With rev-vdW-DF2, we obtain for HfSi2S6 (P-31m) an electron effective mass of 0.52 m_e. Calculations on LuBiO4 (P2/c) with GGA-PBEsol yield an electron effective mass of 0.22 m_e. Calculations on KIrS2 (P-3m1) with WC yield an electron effective mass of 0.43 m_e. With r²SCAN, we obtain for PtPdBa2H8 (C2/m) an electron effective mass of 0.37 m_e. Calculations on RbZnSbI6 (P312) with SCAN+rVV10 yield an electron effective mass of 1.23 m_e. Calculations on BiAgSBr2 (Cmcm) with LDA yield an electron effective mass of 0.30 m_e. With HSE, we obtain for GaHg2CuTe4 (I-42m) an electron effective mass of 0.05 m_e. With GGA-PBEsol, we obtain for Pb2SiS4 (P21/m) an electron effective mass of 0.33 m_e. Calculations on Ti2Tl2O7 (C2/m) with GGA-PBEsol yield an electron effective mass of 0.75 m_e. With GGA-PBEsol, we obtain for CdMg2PbTeSSe2 (P1) an electron effective mass of 0.31 m_e. With GGA-PBEsol, we obtain for Gd6TeO12 (R-3) an electron effective mass of 1.09 m_e. Calculations on AgLiTe (Cmme) with GGA-PBEsol yield an electron effective mass of 0.70 m_e. With rev-vdW-DF2, we obtain for GaBNAs (P-6m2) (remark: doubtful: the gap is so narrow that the bands may be inverted) an electron effective mass of 0.10 m_e. Calculations on Be5CaAs4 (P-3m1) with GGA-PBEsol (remark: doubtful: the gap is so narrow that the bands may be inverted) yield an electron effective mass of 0.42 m_e. Calculations on HgCdMg3SeTe4 (Cm) with GGA-PBEsol yield an electron effective mass of 0.12 m_e. Calculations on Cd2SiGeP4 (I-4) with GLLB-SC yield an electron effective mass of 0.26 m_e. Calculations on ZnMgBaSe3 (Cmcm) with MVS yield an electron effective mass of 0.42 m_e. Calculations on CdZn2TeO6 (R3) with GGA-PBEsol yield an electron effective mass of 0.21 m_e. With GLLB-SC, we obtain for Ga5P4Sb (Imm2) (remark: doubtful) an electron effective mass of 0.20 m_e. Calculations on NiSrSeO6 (P312) with HLE16 yield an electron effective mass of 2.25 m_e. Calculations on SnSrSSe (Pmm2) with r²SCAN yield an electron effective mass of 0.31 m_e. With TASK, we obtain for KRb3S2 (P-4m2) an electron effective mass of 0.44 m_e. With rev-vdW-DF2, we obtain for Sr2ZnPbS4 (P2/m) an electron effective mass of 0.34 m_e. Calculations on WScLu5O12 (P1) with r²SCAN (remark: doubtful) yield an electron effective mass of 3.09 m_e. Calculations on Zn2SnTeSe3 (Cm) with r²SCAN (remark: doubtful) yield an electron effective mass of 0.13 m_e. Calculations on SbGa3Se4Te2 (Cm) with GGA-PBEsol yield an electron effective mass of 0.46 m_e. Calculations on AuBa2O2Br (R-3m) with GGA-PBEsol yield an electron effective mass of 0.63 m_e. With PBEsol+D3(BJ), we obtain for KIF2 (P63/mmc) an electron effective mass of 0.84 m_e. With r²SCAN+rVV10, we obtain for Cd2As2O7 (C2/c) an electron effective mass of 0.30 m_e. With LDA, we obtain for In2Br5Cl (P1) an electron effective mass of 0.37 m_e. Calculations on Cd4PbS3Se2 (C2/m) with GGA-PBEsol (remark: doubtful: the gap is so narrow that the bands may be inverted) yield an electron effective mass of 0.24 m_e. Calculations on Mg3PbTeSSe2 (Cm) with GGA-PBEsol yield an electron effective mass of 0.38 m_e.